First-principles data

Crystal; Symmetry; System; Method; Remark; Result
TiRuAl₂; F4̄3m; neutral titanium on the ruthenium site (Ti_Ru), 32-atom cell; HSE06; doubtful: the moment doesn't fit the electron count, so bands are partly filled on this k-mesh; "computed largest eigenvalue gap in the neighborhood of the Fermi level 0.347 eV; computed ε(lowest unoccupied) − ε(highest occupied) 0.000 eV; total spin moment m_s of the cell 3.5 μB; largest atomic spin magnetic moment 1.278 μB"
SnPtS₄; P3̄m1; selenium-for-sulfur substitution (Se_S) (site 1 of 4), 1 in 24; ωB97X; -; "computed largest eigenvalue gap in the neighborhood of the Fermi level 5.777 eV; computed ε(lowest unoccupied) − ε(highest occupied) 5.777 eV"